SiH2Br adsorbed on Si-terminated TiSi(210) (axes b < c < a) by rev-vdW-DF2 (remark: this method missed its lab check) => ΔE_f (vs. SiH4(g), HBr(g), H2(g)) -2.08 eV
hydroxylated monoclinic HfO2(-111) with 2.3 terminal and 2.3 bridging OH/nm², reaction O-H* + Zr(NMe2)4 → O-Zr(NMe2)3* + HNMe2 (first ligand exchange), 1.31 nm² supercell by ωB97M-V//r²SCAN+rVV10 (remark: r2SCAN+rVV10 missed its lab check on barriers; includes a rearrangement after desorption) => overall energy barrier including desorption (largest rise from any state to a later one) 0.11 eV
substitutional magnesium (Mg_In) with additional hydrogen near the a-Al2O3/a-In3GaZn2O8 heterointerface, a-In3GaZn2O8 side of interface 1, d = 2.4 Å by HISS (remark: one site in one model; not checked against measurements) => E_b(H) at constant q = 0 (vs. free H atom, E_b > 0 means bound) 5.28 eV, detachment energy of hydrogen as a free atom when the Fermi level lies at the conduction band edge of amorphous In3GaZn2O8 3.53 eV
aqueous ligand substitution [GaF3(H2O)3] + F⁻ → [GaF4(H2O)2]⁻ + H2O by ωB97M-V/C-PCM//B3LYP-D4 with no outer waters (remark: the same calculation in ωB97M-V/SMD missed its lab check) => log10 of the complex formation constant at 25 °C 15.3
amorphous SiO2 with 4.1 Si-CH3 per nm², C atom (in a molecule with no bond to the surface; bonded to 2 H, C and Ga; one of 3 alike) of intact adsorbed GaEt3, coverage 0.69 per nm² by PBEsol ΔSCF on r²SCAN+rVV10 geometries (remark: not checked against measurements; one small patch, and a learned potential made the glass) => core-level C 1s binding-energy shift (relative to C bonded to 2 H, C and Ga in gaseous GaEt3) -1.40 eV
Ni (Fm-3m), solute Au on the (111) surface, unreconstructed, with the A step (close-packed, with a square microfacet), on the vicinal (557) surface with terraces 12.0 Å wide, one Au per 7.3 Å of step, with Au in place of a top-layer Ni atom in the terrace's middle by RPBE on rescaled PBEsol geometries => local magnetic moment on Au 0.0 Bohr magnetons
monoclinic Hf0.5Zr0.5O2 (P21/c) alloyed with Ge at 6.25% of the metal sites, film constrained in plane to the (001) net of the polar phase, biaxially strained by -1%, own lowest-energy orientation, alloy modeled by one Hf15Zr15Ge2O64 SQS by LDA (remark: not checked against measurements) => average clamped static dielectric constant 18.3, out-of-plane static permittivity at fixed strain, long axis along the film normal and twofold axis in plane 15.4, average high-frequency dielectric constant ε_∞ 5.16, smallest principal component of the clamped static dielectric tensor 15.2, median principal value of the static relative permittivity tensor, constant strain 19.5, ε_max^S (static, largest principal value) 20.3
polar orthorhombic (Pca21) Hf0.5Zr0.5O2 with Ce on 6.25% of the cation sites, (001) film at +1% biaxial strain, one quasi-random Hf15Zr15Ce2O64 cell, uniform polarization reversal with the polar and spacer layers swapping roles by GGA-PBEsol (remark: not checked against measurements) => ΔE(reversed − initial), same dopant site occupancy -0.2 meV per formula unit, ½ΔP on switching, c-axis component 48.3 μC/cm²
amorphous InGaZnO4, Ga atom (bonded to 5 O; 3.52 Å from the defect) at interstitial H (charge -1; as a hydroxyl; nearest metals Zn at 2.6 Å, Zn at 2.7 Å, In at 2.7 Å, In at 2.9 Å and Zn at 3.4 Å) by r²SCAN (remark: not checked against measurements; a learned potential made the glass; it may ionize in a larger cell; metals trap two of the electrons, and in HSE06 such forms are almost never as stable as charge +1; without the cell's charged background, about 0.2 eV higher per unit of positive charge; with the core hole its sign may differ) => initial-state Ga 1s core-level shift (CLS) from the mean Ga binding energy in the defect-free film -0.38 eV, ΔE_B(Ga 1s, initial state) with respect to the same site in the defect-free cell 0.16 eV
amorphous In-Ga-Zn oxide (In:Ga:Zn = 1:2:1), metal atom (of those within 4 Å) whose 1s level changes most at interstitial H (charge +1) by HSE06 ΔSCF on r²SCAN geometries (remark: not checked against measurements; a learned potential made the glass; without the cell's charged background, about 0.2 eV higher per unit of positive charge; some sites include a lasting rearrangement of the glass) => avg. ΔBE(Ga 2p) (5 Ga sites, vs. mean Ga BE of the defect-free film) 0.14 eV, lowest shift in Ga 2p core-electron binding energy (ΔCEBE) among 5 gallium sites, measured from the gallium mean in the defect-free film -0.25 eV, Ga 2p binding energy minus its mean over Ga atoms in the defect-free film, highest of 5 sites where the atom in question is Ga 0.86 eV, avg. ΔBE(In 3d) (5 In sites, vs. mean In BE of the defect-free film) 0.24 eV, lowest shift in In 3d core-electron binding energy (ΔCEBE) among 5 indium sites, measured from the indium mean in the defect-free film 0.02 eV, In 3d binding energy minus its mean over In atoms in the defect-free film, highest of 5 sites where the atom in question is In 0.43 eV
NH3-assisted hydrolysis of the Al–N bond in the AlN cluster model Al(OH)2(H2O)-NHAl(OH)2(H2O) in aqueous solution, 3 extra explicit H2O, [etchant] = 1 M, hydrolysis pathway by LC-ωPBE-D3(BJ)/SMD//B3LYP-D4 (remark: this method missed its lab check; the metal has fewer neighbors than in many solids, so may react far more easily than its film; the metal may hold too few waters; ωB97M-V's barriers on metals are below measured ones; forms with a further bridge, which can be much lower, were left out) => effective activation Gibbs energy at 25 °C (maximum rise above the lowest preceding minimum, reactants included) 56.6 kJ mol⁻¹, log10(k_Eyring/s⁻¹) per bond at 25 °C with 1 mol/L etchant 2.9
H3PO4-assisted hydrolysis of the Si–N bond in the SiCN cluster model Si(NH2)3-NHSi(CH3)3 in aqueous solution, 3 additional explicit H₂O, etchant at 1 mol L⁻¹, associative reaction path by LC-ωPBE-D3(BJ)/SMD//B3LYP-D4 (remark: this method missed its lab check; the vibrations don't confirm a saddle; probably overstates the barrier, as another protonated group would leave first; ωB97M-V's Si-N barriers are far below those from measured etch rates) => overall free-energy barrier ΔG‡ (25 °C, largest climb from the reactants or any earlier minimum, even an off-pathway one) 93.0 kJ mol⁻¹, log10(k_Eyring/s⁻¹) per bond at 25 °C with 1 mol/L etchant -3.5
free pair of neutral potassium and yttrium atoms, pair energy minus the sum of the isolated-atom energies, lowest state found by scalar-relativistic PBE0 (remark: not checked against measurements) => interatomic potential at 0.25 Å 8042.5 eV, interatomic potential at 0.3 Å 5282.5 eV, interatomic potential at 0.35 Å 3684.1 eV, interatomic potential at 0.4 Å 2596.9 eV, interatomic potential at 0.45 Å 1842.1 eV, interatomic potential at 0.5 Å 1347.8 eV
bare Ru(0001) against SiOCH (modelled by methylated amorphous SiO2 with 2.8 Si-CH3 and 1.4 OH per nm²), initial uptake of bis(ethylcyclopentadienyl)ruthenium after the inhibitor iodoethane (100 Pa; a full layer wherever it stays), partial pressure of the precursor: 10 Pa by transition-state theory on rev-vdW-DF2//r²SCAN+rVV10 (no better than guessing on published processes) (remark: this method missed its lab check on sticking probabilities; first steps on ideal surfaces, not a film's selectivity; one patch of a glass that a learned potential made; the slab may have a lower form; this approach missed its lab check on selectivity; uptake on Ru(0001) is rough; uptake on SiOCH may be too high) => log10[uptake rate on Ru(0001) / uptake rate on SiOCH] at 250 °C 9.1, log10[uptake rate on Ru(0001) / uptake rate on SiOCH] at 350 °C 7.0
Si(001)-(2×1):H surface, apart from the reacting sites, reaction Si2H5* + H* → SiH2* + SiH4(g) (elimination from an adsorbed fragment; the group's SiH3 leaves with the other site's H, and its Si atom bonds to that site) at the two atoms of one dimer (Si-Si2H5 and Si-H), 2.36 nm² supercell by transition-state theory on r²SCAN+rVV10 (remark: not checked against measurements) => lg(k/s⁻¹) at 400 °C -4.8, lg(k/s⁻¹) at 600 °C -0.5, lg(k/s⁻¹) at 800 °C 2.3, lg(k/s⁻¹) at 1000 °C 4.2
(0001) surface of AlN with three quarters of the outermost aluminum atoms bonded to NH2 and the remainder to NH3, band of the antisymmetric N-H stretch of hydrogen-bonded NH3 bonded to Al (3 modes per cell), 1.0 nm² surface cell by rev-vdW-DF2 (remark: not checked against measurements; the slab has an unscreened polarization field) => surface-normal component of the infrared intensity per cell 0.1 km/mol
a shorted capacitor of tetragonal (P4mm) PbTiO3 (001) between VO2-ended SrVO3(001) electrodes, 17 cation planes thick, ending in PbO, cubic perovskite SrVO3 strained to fit the film, abrupt single-domain model, at the interface that the polarization points away from by r²SCAN+rVV10 (remark: not checked against measurements) => surface density of contacts between the film's O and the electrode's V 6.6 per nm², length of the shortest contact between oxygen in the film and vanadium in the electrode 1.77 Å, average O(film)–V(electrode) contact distance 1.77 Å, surface density of contacts between the film's Pb and the electrode's V 26.6 per nm², length of the shortest contact between lead in the film and vanadium in the electrode 3.46 Å, average Pb(film)–V(electrode) contact distance 3.46 Å
gaseous Mo(CO)4(PF3)⁻, doublet, anion of: tetracarbonyl(trifluorophosphine)molybdenum by ωB97X-D3(BJ) => central atom–ligand distance d(Mo–C) 2.028 Å, interatomic distance d(Mo-P) 2.204 Å, smallest C–Mo–C bond angle 89 deg, widest C–Mo–C angle 172 deg, min ∠C-Mo-P 93 deg, largest C–Mo–P bond angle 95 deg
overall reaction IrF6(g) + (3/2) N2H4(g) = Ir(s) + (3/2) N2(g) + 6 HF(g) by RPBE//rev-vdW-DF2 (remark: this method missed its lab check, putting depositions too far uphill) => reaction energy from total electronic energies -6.57 eV, free energy of reaction, ΔG_r, at 200 °C and a partial pressure of 1 bar for each gas -10.28 eV, free energy of reaction, ΔG_r, at 300 °C and a partial pressure of 1 bar for each gas -10.97 eV, free energy of reaction, ΔG_r, at 400 °C and a partial pressure of 1 bar for each gas -11.68 eV
amorphous In-Ga-Zn-O (In:Ga:Zn = 1:1:4), O atom (bonded to 1 Ga and 2 Zn; 3.26 Å from the defect) at an O vacancy holding two H (charge +2; as one H on metal and a hydroxyl; the missing O was bonded to 1 In and 3 Zn; nearest metals Zn at 1.9 Å, Zn at 2.0 Å, Zn at 2.4 Å, In at 2.6 Å and Ga at 3.1 Å) by HSE06 on r²SCAN geometries (remark: such values missed their lab check; a learned potential made the glass) => ¹⁷O quadrupole coupling constant (C_Q) 4.94 MHz
Ga/Nb-substituted SrTiO3 in the perovskite structure (1 Ti-site Ga and 1 Ti-site Nb per 8 f.u.), most favorable arrangement found, cell and ions relaxed, space group P1, referred to pseudo-cubic axes a ≤ b ≤ c by GGA-PBEsol (remark: not checked against measurements; omits the quantum motion that keeps real SrTiO3 non-polar; includes local shifts around the defects) => site-averaged Ti polar displacement δ_a 0.038 Å, mean Ti polar displacement along the b axis 0.036 Å, mean Ti polar displacement ⟨u_c⟩ 0.034 Å
Ge-substituted Pbca ZrO2 (antipolar orthorhombic), Ge/(all cations) = 3.12%, fully relaxed, single Zr31GeO64 SQS by HSE06 on r²SCAN+rVV10 geometries (remark: not checked against measurements) => HOMO offset relative to the polar orthorhombic Pca2_1 phase, with levels aligned at the anions 0.04 eV, CBM relative to the polar Pca21 phase's CBM, anion-aligned -0.39 eV
0°-aligned WSe2/WSe2 bilayer (bottom layer AbA, top layer BcB), biaxial strain ε = +2%, site order: bottom to top, uppercase = anion by rev-vdW-DF2 with spin-orbit coupling (remark: not checked against measurements) => VB1–VB2 splitting at K 70 meV, avg. ESP at upper-layer atoms minus avg. ESP at lower-layer atoms -58.9 mV
beta-Si3N4, boron interstitial, most stable configuration on the diffusion path by GGA-PBEsol (remark: not checked against measurements) => P_min (q = +1, E_F at VBM), lowest principal value of the elastic dipole tensor P_ij (P > 0 for expansion) 4.1 eV, intermediate principal value of the elastic dipole tensor (positive = expansive) for charge state +1, Fermi level at the VBM 5.5 eV, largest principal value of the elastic dipole tensor in charge state +1 with the Fermi level at the VBM (positive for lattice expansion) 20.0 eV